dissociative attachment process e + SnCl(OH)3 → Cl + Sn(OH)3⁻ in the gas phase
functional: r2SCAN-D4//ωB97X-D3(BJ)
remark: not checked against measurements
thermochemical threshold Eth(0 K): 0.80 eV

dissociative attachment process e + MoCl3 → Cl + MoCl2⁻ in the gas phase
functional: CCSD(T)//ωB97X-D3(BJ)
remark: not checked against measurements
thermochemical threshold Eth(0 K): 1.48 eV

gas-phase dissociative ionization e⁻ + Ir(Me-amd)(CO) → Ir(Me-amd) + CO⁺ + 2 e⁻, Me-amd: N,N'-dimethylacetamidinato
functional: r2SCAN-D4//ωB97X-D3(BJ)
remark: not checked against measurements
thermochemical threshold Eth(0 K): 17.44 eV

gas-phase dissociative electron attachment e⁻ + TiCl4(OMe2) → TiCl3(OMe2) + Cl⁻
functional: PBE0-D3(BJ)//ωB97X-D3(BJ)
remark: not checked against measurements
thermochemical threshold Eth(0 K): -0.48 eV

dissociative electron attachment to gas-phase TiCl(NH2)3 yielding Cl⁻ and Ti(NH2)3
functional: CCSD(T)//ωB97X-D3(BJ)
remark: not checked against measurements; some of this molecule's thresholds have a large triples correction
thermochemical threshold Eth(0 K): 1.11 eV

dissociative (e,2e) ionization of gas-phase Co(CO)3 to CO⁺ and neutral Co(CO)2
functional: PBE0-D3(BJ)//ωB97X-D3(BJ)
remark: not checked against measurements; the double hybrid and the other functionals disagree
thermochemical threshold Eth(0 K): 15.40 eV

gas-phase ion-pair formation e⁻ + SiMe3(Me-amd) → SiMe3⁺ + Me-amd⁻ + e⁻, Me-amd: N,N'-dimethylacetamidinato
functional: B2GP-PLYP-D3(BJ)//ωB97X-D3(BJ)
remark: not checked against measurements
thermochemical threshold Eth(0 K): 8.58 eV

gas-phase dissociative ionization e⁻ + AlEtCl2 → AlCl2 + C2H5⁺ + 2 e⁻
functional: r2SCAN-D4//ωB97X-D3(BJ)
remark: not checked against measurements
thermochemical threshold Eth(0 K): 11.31 eV

gas-phase dissociative electron attachment e⁻ + SnCp2 → SnCp + Cp⁻
functional: r2SCAN-D4//ωB97X-D3(BJ)
remark: not checked against measurements
thermochemical threshold Eth(0 K): 0.93 eV

electron-impact cracking of Fe(CO)3(NH3) gas to Fe(CO)2(NH3)⁺ + CO + 2e⁻
functional: r2SCAN-D4//ωB97X-D3(BJ)
remark: not checked against measurements
thermochemical threshold Eth(0 K): 8.43 eV

gas-phase ion-pair process e⁻ + Ni(CO)2(PF3) → Ni(CO)2⁺ + PF3⁻ + e⁻
functional: B2GP-PLYP-D3(BJ)//ωB97X-D3(BJ)
remark: not checked against measurements; the double hybrid and the other functionals disagree
thermochemical threshold Eth(0 K): 10.87 eV

the gas-phase dissociative ionization e⁻ + TaCl4(SMe) → TaCl4⁺ + SMe + 2 e⁻
functional: B2GP-PLYP-D3(BJ)//ωB97X-D3(BJ)
remark: not checked against measurements
thermochemical threshold Eth(0 K): 9.96 eV

gas-phase reaction e + NbO(NH2)2 → Nb(NH2)2 + O⁺ + 2e
functional: CCSD(T)//ωB97X-D3(BJ)
remark: not checked against measurements; a large triples correction
thermochemical threshold Eth(0 K): 21.49 eV

the gas-phase ion-pair formation e⁻ + MoCl3Br2 → MoCl3Br⁺ + Br⁻ + e⁻
functional: ωB97M-V//ωB97X-D3(BJ)
remark: not checked against measurements
thermochemical threshold Eth(0 K): 6.63 eV

the gas-phase ion-pair formation e⁻ + MoCl3(OMe) → MoCl2(OMe)⁺ + Cl⁻ + e⁻
functional: CCSD(T)//ωB97X-D3(BJ)
remark: not checked against measurements
thermochemical threshold Eth(0 K): 7.77 eV

gas-phase dissociative ionization e⁻ + SiMe(OEt) → Si(OEt)⁺ + CH3 + 2 e⁻
functional: ωB97M-V//ωB97X-D3(BJ)
remark: not checked against measurements
thermochemical threshold Eth(0 K): 9.13 eV